Computed values

| Crystal | Space group | Theory | Remark | Result |
|---|---|---|---|---|
| cesium thallium technetium chloride CsTlTcCl6 | P-31c, trigonal | r²SCAN+rVV10 | - | mean combined spin moment of each Tc atom and the polarization it induces 3 μB |
| barium lanthanum platinum oxide Ba2LaPtO6 | Fm-3m, cubic | DFT-r2SCAN | - | mean combined spin moment of each Pt atom and the polarization it induces 0.99 μB |
| C2H6MnO6P2 | P-1, triclinic | r²SCAN+rVV10 | - | mean combined spin moment of each Mn atom and the polarization it induces 5 μB |
| bismuth manganese oxide Bi3MnO6 | Cmc21, orthorhombic | r²SCAN+U | - | mean combined spin moment of each Mn atom and the polarization it induces 4 μB |
| lithium calcium iron oxide LiCa3FeO6 | R-3c, rhombohedral | r²SCAN+U | - | mean combined spin moment of each Fe atom and the polarization it induces 3 μB |
| melilite-type Ba2CoO7Si2 | - | r²SCAN+U | - | mean combined spin moment of each Co atom and the polarization it induces 3 μB |
| manganese iron chromium oxide Mn3FeCr8O16 | Cm, monoclinic | DFT-r2SCAN | - | mean combined spin moment of each Fe atom and the polarization it induces 3.88 μB |
| potassium palladium aluminum fluoride KPdAlF6 | P312, trigonal | DFT-r2SCAN | - | mean combined spin moment of each Pd atom and the polarization it induces 2 μB |
| CaMnO8S2 | P-3m1, trigonal | r²SCAN+U | - | mean combined spin moment of each Mn atom and the polarization it induces 5 μB |
| RbFe(HPO3)2 | P63mc | r²SCAN+U | - | mean combined spin moment of each Fe atom and the polarization it induces 5 μB |
| lithium ruthenium chloride Li3RuCl8 | C222, orthorhombic | DFT-r2SCAN | - | mean combined spin moment of each Ru atom and the polarization it induces 3 μB |
| Cu3MgFe4O12 | Im-3 | DFT-r2SCAN | - | mean combined spin moment of each Fe atom and the polarization it induces 4.24 μB |
| V6CrCo | Pm-3 | DFT-r2SCAN | - | mean combined spin moment of each Cr atom and the polarization it induces 1.22 μB |
| β-CrHO2 | Pmn21, orthorhombic | r²SCAN+U | - | mean combined spin moment of each Cr atom and the polarization it induces 3 μB |
| niobium iron arsenide Nb6FeAs2 | P-62m, hexagonal | DFT-r2SCAN | With all its spins parallel, the crystal lies 15 meV per spin above this order in r2SCAN, which is far less than in the model. So its spins don't follow the model, and none of these values can be relied on | mean combined spin moment of each Fe atom and the polarization it induces 0.60 μB |
| tantalum vanadium fluoride TaVF6 | R-3m, rhombohedral | r²SCAN+U | - | mean combined spin moment of each Ta atom and the polarization it induces 1 μB; mean combined spin moment of each V atom and the polarization it induces 3 μB |